Calculations on a single W atom adsorbed on a free-standing 1H-MoS$_2$ monolayer containing one substitutional Nb at one Mo site with rev-vdW-DF2 on r2SCAN+rVV10 geometries (remark: not checked against measurements; the path crosses beside the opening; a trap on the path costs more to leave; assumes that the spin changes freely) yield a permeation barrier across the sheet, referenced to the landing site of 1.30 eV.
With rev-vdW-DF2 on r2SCAN+rVV10 geometries, we obtain for one Ru atom on free-standing monolayer InSe with one Se vacancy in the upper face (remark: not checked against measurements; a trap on the path costs more to leave; from below, a trap on the path costs more to leave; assumes that the spin changes freely; leaving the opening costs more) a crossing barrier from the upper face to the lower face, with the landed adatom as initial state of 1.85 eV and an activation energy for passing through the sheet from below, starting from the landing site of 0.04 eV.
Calculations on one K atom on free-standing graphene with a single C vacancy with r2SCAN+rVV10 (remark: not checked against measurements) yield a permeation barrier across the sheet, referenced to the landing site of 8.77 eV.
With r2SCAN+rVV10, we obtain for Mg single atom on pristine 2D hexagonal bilayer SiO$_2$, free-standing (remark: not checked against measurements) a permeation barrier across the sheet, referenced to the landing site of 1.32 eV.
Calculations on individual Sr atom on a free-standing 1H-MoS$_2$ membrane with a single-atom Mo vacancy with HSE06+rVV10 on r2SCAN+rVV10 geometries (remark: not checked against measurements; leaving the opening costs more) yield a permeation barrier across the sheet, referenced to the landing site of 0.88 eV.
Calculations on one V atom on free-standing monolayer 1H-MoS2 with two neighbouring S vacancies in the upper face with rev-vdW-DF2 on r2SCAN+rVV10 geometries (remark: not checked against measurements; from below, a trap on the path costs more to leave) yield a crossing barrier from the upper face to the lower face, with the landed adatom as initial state of 2.26 eV and an activation energy for passing through the sheet from below, starting from the landing site of 0.51 eV.
Calculations on single Ru atom on freestanding 1H-MoS$_2$ monolayer with two adjacent S column vacancies (four S atoms missing) with HSE06+rVV10 on r2SCAN+rVV10 geometries (remark: not checked against measurements; assumes that the spin changes freely; leaving the opening costs more) yield a permeation barrier across the sheet, referenced to the landing site of 1.35 eV.
With RPBE on r2SCAN+rVV10 geometries, we obtain for single Ir atom on free-standing monolayer 1H-WS$_2$ with one S of the top layer substituted by O (remark: not checked against measurements) a crossing barrier from the upper face to the lower face, with the landed adatom as initial state of 3.60 eV and an activation energy for passing through the sheet from below, starting from the landing site of 4.12 eV.
With r2SCAN+rVV10, we obtain for one Zr atom on suspended single-layer 1H-MoS$_2$ with a pair of neighbouring V_S in the upper face (remark: not checked against measurements) a crossing barrier from the upper face to the lower face, with the landed adatom as initial state of 4.20 eV and an activation energy for passing through the sheet from below, starting from the landing site of 1.33 eV.
With r2SCAN+rVV10, we obtain for lone cesium adatom on suspended monolayer graphene with a subnanometre pore of one missing C6 ring, its 6 rim atoms replaced by oxygen (remark: not checked against measurements; leaving the opening costs more) a permeation barrier across the sheet, referenced to the landing site of 0.33 eV.
Calculations on one W atom on free-standing monolayer 1T-PtS2 with one S vacancy in the upper face with rev-vdW-DF2 on r2SCAN+rVV10 geometries (remark: not checked against measurements; a trap on the path costs more to leave; from below, a trap on the path costs more to leave; assumes that the spin changes freely) yield a crossing barrier from the upper face to the lower face, with the landed adatom as initial state of 2.63 eV and an activation energy for passing through the sheet from below, starting from the landing site of 0.56 eV.
With rev-vdW-DF2 on r2SCAN+rVV10 geometries, we obtain for one Ag atom on unsupported monolayer 1H-MoS$_2$ with a 21.8° tilt boundary of pentagon-heptagon pairs, S-S bonded (remark: not checked against measurements; the path didn't fully converge; assumes that the spin changes freely) a permeation barrier across the sheet, referenced to the landing site of 0.86 eV.
With HSE06+rVV10 on r2SCAN+rVV10 geometries, we obtain for lone Ir adatom on a suspended h-BN sheet, one layer thick, with a tetravacancy of one N and its three neighbours, its 6 edge atoms each saturated with one H (remark: not checked against measurements) a permeation barrier across the sheet, referenced to the landing site of 0.96 eV.
Calculations on a lone Pt atom on free-standing graphene with a triangular tetravacancy (central C and its three neighbours missing) singly H-terminated at its 6 rim sites with r2SCAN+rVV10 (remark: not checked against measurements; an electronic state is unsure; leaving the opening costs more) yield a permeation barrier across the sheet, referenced to the landing site of 0.91 eV.
Calculations on one Pd atom on free-standing graphene with a four-atom hole (one C and its three neighbours) whose 6 rim atoms each carry one H with HSE06+rVV10 on r2SCAN+rVV10 geometries (remark: not checked against measurements; leaving the opening costs more) yield a permeation barrier across the sheet, referenced to the landing site of 0.54 eV.
Calculations on one Li atom on free-standing monolayer h-BN with a single B vacancy, at 6% biaxial tension with HSE06+rVV10 on r2SCAN+rVV10 geometries (remark: not checked against measurements; leaving the opening costs more) yield a permeation barrier across the sheet, referenced to the landing site of 0.56 eV.
Calculations on one Ru atom on free-standing monolayer h-BN with a single B vacancy, at 4% biaxial tension with rev-vdW-DF2 on r2SCAN+rVV10 geometries (remark: not checked against measurements; leaving the opening costs more) yield a permeation barrier across the sheet, referenced to the landing site of 1.04 eV.
With r2SCAN+rVV10, we obtain for one Au atom on free-standing monolayer 1H-MoS2 with Re in place of one Mo (remark: not checked against measurements) a permeation barrier across the sheet, referenced to the landing site of 5.34 eV.
With rev-vdW-DF2, we obtain for single Ir atom on free-standing monolayer 1H-TaS$_2$ with one S of the top layer substituted by O (remark: not checked against measurements; a trap on the path costs more to leave; from below, a trap on the path costs more to leave) a crossing barrier from the upper face to the lower face, with the landed adatom as initial state of 1.80 eV and an activation energy for passing through the sheet from below, starting from the landing site of 2.22 eV.
With rev-vdW-DF2 on r2SCAN+rVV10 geometries, we obtain for single K atom on free-standing monolayer 1H-WSe$_2$ with one Se of the top layer substituted by O (remark: not checked against measurements) a crossing barrier from the upper face to the lower face, with the landed adatom as initial state of 7.90 eV and an activation energy for passing through the sheet from below, starting from the landing site of 7.31 eV.
Calculations on one Ni atom on free-standing monolayer 1H-MoS2 with one S vacancy in the upper face with r2SCAN+rVV10 (remark: not checked against measurements) yield a crossing barrier from the upper face to the lower face, with the landed adatom as initial state of 3.99 eV and an activation energy for passing through the sheet from below, starting from the landing site of 3.07 eV.
With RPBE on r2SCAN+rVV10 geometries, we obtain for one Pt atom on free-standing monolayer h-BN with a single N vacancy (remark: not checked against measurements; leaving the opening costs more) a crossing barrier from the upper face to the lower face, with the landed adatom as initial state of 4.14 eV and an activation energy for passing through the sheet from below, starting from the landing site of 4.14 eV.
With RPBE on r2SCAN+rVV10 geometries, we obtain for single Cu atom on freestanding pristine graphene (remark: not checked against measurements) a permeation barrier across the sheet, referenced to the landing site of 8.11 eV.
With HSE06+rVV10 on r2SCAN+rVV10 geometries, we obtain for single Nb atom on defective monolayer h-BN (free-standing, single N vacancy) (remark: not checked against measurements; a trap on the path costs more to leave) a crossing barrier from the upper face to the lower face, with the landed adatom as initial state of 2.86 eV and an activation energy for passing through the sheet from below, starting from the landing site of 2.85 eV.
With rev-vdW-DF2 on r2SCAN+rVV10 geometries, we obtain for single V atom on suspended h-BN monolayer with a tetravacancy centred on one N whose 6 edge atoms are substituted by O (remark: not checked against measurements; assumes that the spin changes freely; this method shows no barrier at that structure) a permeation barrier across the sheet, referenced to the landing site of -0.03 eV.
Calculations on one Bi atom on free-standing graphene with a single C vacancy whose 3 rim atoms are replaced by N with HSE06+rVV10 on r2SCAN+rVV10 geometries (remark: not checked against measurements; assumes that the spin changes freely) yield a permeation barrier across the sheet, referenced to the landing site of 5.82 eV.
With RPBE on r2SCAN+rVV10 geometries, we obtain for single Co atom on freestanding 1H-WS$_2$ monolayer with two adjacent S column vacancies (four S atoms missing) (remark: not checked against measurements; assumes that the spin changes freely) a permeation barrier across the sheet, referenced to the landing site of 1.86 eV.
Calculations on one Mn atom on free-standing monolayer h-BN with a six-atom hole (one ring) whose 6 rim atoms each carry one H with r2SCAN+rVV10 (remark: not checked against measurements) yield a permeation barrier across the sheet, referenced to the landing site of 1.28 eV.
Calculations on lone antimony adatom on suspended monolayer graphene with a subnanometre pore of one missing C6 ring, its 6 rim atoms replaced by oxygen with HSE06+rVV10 on r2SCAN+rVV10 geometries (remark: not checked against measurements; assumes that the spin changes freely) yield a permeation barrier across the sheet, referenced to the landing site of 1.54 eV.
Calculations on single Ta atom on free-standing monolayer 1H-WS$_2$ with a V_WS3 vacancy complex (one W and three neighbouring S, cut from the upper face) with rev-vdW-DF2 on r2SCAN+rVV10 geometries (remark: not checked against measurements; leaving the opening costs more) yield a crossing barrier from the upper face to the lower face, with the landed adatom as initial state of 0.00 eV and an activation energy for passing through the sheet from below, starting from the landing site of 0.98 eV.
With rev-vdW-DF2 on r2SCAN+rVV10 geometries, we obtain for one rhodium atom on an unsupported 1T-ZrS$_2$ monolayer with two sulfur vacancies, one on each side, at the closest possible distance (remark: not checked against measurements; the empty opening is metastable; leaving the opening costs more) a permeation barrier across the sheet, referenced to the landing site of 1.03 eV.
With RPBE on r2SCAN+rVV10 geometries, we obtain for one Y atom on a free-standing trigonal-prismatic (1H) WS$_2$ monolayer missing one S atom from its upper face (remark: not checked against measurements) a crossing barrier from the upper face to the lower face, with the landed adatom as initial state of 8.23 eV and an activation energy for passing through the sheet from below, starting from the landing site of 5.56 eV.